r2SCAN gives AgIrS2 in R3m a ΔEf of -0.3 eV atom⁻¹. MACE-MPA-0 (machine-learned potential) predicts that Y2S2Te in Immm has a ΔEf of -1.9 eV atom⁻¹. HSE06 gives MoAu intermetallic in Pmmn (remark: doubtful: it includes the strain energy of another functional's geometry) a ΔEf of 0.3 eV atom⁻¹. MACE-MPA-0 (machine-learned potential) predicts that Al4SiO8 in C2/m has a ΔEf of -3.1 eV atom⁻¹. optB86b-vdW gives LaYCuGe (lanthanum yttrium copper germanide) in Amm2 a ΔEf of -0.6 eV atom⁻¹. PET-OMat-S (machine-learned potential) predicts that ZrVRu2 intermetallic in P4/mmm has a ΔEf of -0.4 eV atom⁻¹. r2SCAN predicts that Ir2AgZn4 in Cmmm has a ΔEf of -0.2 eV atom⁻¹. optB88-vdW gives RbNa2AuO2 (rubidium sodium gold oxide) in Pnnm (remark: doubtful: it includes the strain energy of another functional's geometry) a ΔEf of -1.3 eV atom⁻¹. r2SCAN predicts that AgGa2PSe2 in I-4m2 has a ΔEf of -0.5 eV atom⁻¹. optPBE-vdW gives Cd3HgZn2TeSe5 in Cm a ΔEf of -0.5 eV atom⁻¹. r2SCAN gives ordered Mg0.25Hg0.75O in Cmcm (remark: doubtful: it includes the strain energy of another functional's geometry) a ΔEf of -0.9 eV atom⁻¹. r2SCAN gives Pt2NiCuAl2 intermetallic in R3m a ΔEf of -0.4 eV atom⁻¹. PBEsol gives GaAl3As2Sb2 in Cm a ΔEf of -0.2 eV atom⁻¹. PET-OMat-S+D3(BJ) (machine-learned potential) predicts that K2SnCl2I4 in C2/m has a ΔEf of -1.4 eV atom⁻¹. r2SCAN gives InGeSb2 in R-3m a ΔEf of 0.1 eV atom⁻¹. r2SCAN-L predicts that HfV2C2 in R-3m has a ΔEf of -0.7 eV atom⁻¹. PET-OMAD-S (machine-learned potential) gives La2PdIrGa4 intermetallic in Amm2 (remark: doubtful: it relaxed to a cell whose proportions differ from the given one's by over 8%) a ΔEf of -0.8 eV atom⁻¹. optB88-vdW gives Si5C3Sn2 in Imm2 (remark: doubtful: it includes the strain energy of another functional's geometry) a ΔEf of 0.2 eV atom⁻¹. HSE06 predicts that Pb6S2TeSe3 in Cm has a ΔEf of -0.6 eV atom⁻¹. GAM predicts that BaSrSb2O4Cl2 in Amm2 has a ΔEf of -2.0 eV atom⁻¹. PBEsol predicts that Ba5Sb4O15 in P-3m1 has a ΔEf of -2.1 eV atom⁻¹. PBEsol predicts that Ba4MgSe5 (barium magnesium selenide) in R-3m has a ΔEf of -1.9 eV atom⁻¹. PET-OMAD-S (machine-learned potential) predicts that Re9CN2 in P-62m has a ΔEf of -0.1 eV atom⁻¹. PET-MAD-S 1.6+D3(BJ) (machine-learned potential) gives LiCu2PSe4 in I-42m a ΔEf of -0.4 eV atom⁻¹. r2SCAN predicts that CaLaIrCu intermetallic in P3m1 has a ΔEf of -0.4 eV atom⁻¹. LDA predicts that ScPS2Se2 in C2 has a ΔEf of -0.8 eV atom⁻¹. MACE-MPA-0 (machine-learned potential) predicts that ordered Sr0.5Ca0.5O in I41/amd has a ΔEf of -2.9 eV atom⁻¹. MS-B86bl predicts that BaSrCd4In2Ga2 in Amm2 has a ΔEf of -0.4 eV atom⁻¹. r2SCAN gives Ag2CdSnTe4 (silver cadmium tin telluride) in I-42m a ΔEf of -0.3 eV atom⁻¹. SCAN gives Mg2Zn2SSe3 in P3m1 a ΔEf of -1.1 eV atom⁻¹. PBEsol gives Mg2Cd2Zn2Se3S3 in P1 a ΔEf of -0.9 eV atom⁻¹. PET-MAD-S 1.6 (machine-learned potential) gives Li2LuBiTe4 in P2/m a ΔEf of -1.0 eV atom⁻¹.